Computed values

- wurtzite AlN (P63mc), +1.5% biaxial strain in the (0001) plane, other dimensions held: LDA energy relative to the unstrained cell 7.266 meV/atom, mean in-plane stress, positive in tension 7.412 GPa
- NiZnTe3O8 (C2): PBE+U largest spin moment on one atom 1.800 μB
- Al2AsSb (P3m1): GW (G₀W₀@PBE) calculated smallest direct gap 0.730 eV
- Zr2CN (Pmmn): PET-OMat-S (machine-learned potential) energy relative to the Fmmm structure 0.460 meV/atom
- Tl2CO (P3m1): SevenNet-l3i5 (machine-learned potential) volume 18.9 Å³ per atom
- cubic BaTiO3 (Pm-3m), -1.6% biaxial strain parallel to (001): LDA mean electron effective mass 0.52 electron masses [experimental value: unstrained BaTiO3 (P4mm): electron mass 6.5 m_e]
- AlI3, two-dimensional structure, both in-plane lattice constants changed by +2%: r2SCAN+D3(BJ) ionization potential 6.64 eV
- FeCo2 (P-6m2), -2.4% biaxial strain parallel to (0001): PBEsol (remark: doubtful) density of states within about 0.2 eV of the Fermi level 1.381 states/eV per atom, spin polarisation near the Fermi level -7.87 %, largest spin moment on one atom 1.558 μB, energy relative to the unstrained cell 7.791 meV/atom, mean in-plane stress, positive in tension -16.20 GPa